Calculated properties

Formula & Space group & Functional & Result \\
\hline
H3 K1 Li2 O3 & P21/m, No. 11 & r²SCAN+rVV10 & quadrupole coupling size (Li) 0.100 MHz; highest NQR line (Li) 0.057 MHz \\
Hf1 La2 Se5 & Pnma, No. 62 & DFT-r2SCAN & quadrupole coupling size (Hf) 1034 MHz; highest NQR line (Hf) 208 MHz \\
Ba2 Ca1 Cl6 & Immm, No. 71 & r²SCAN+rVV10 & quadrupole coupling size (Ca) 0.576 MHz; highest NQR line (Ca) 0.119 MHz \\
B4 Sc1 Ti1 & Immm, No. 71 & DFT-r2SCAN & quadrupole coupling size (Ti) 15.0 MHz; highest NQR line (Ti) 3.20 MHz; field gradient Vzz (B) 0.49 ×10²¹ V/m²; field gradient's asymmetry (B) 0.13; quadrupole coupling size (B) 0.477 MHz; highest NQR line (B) 0.239 MHz \\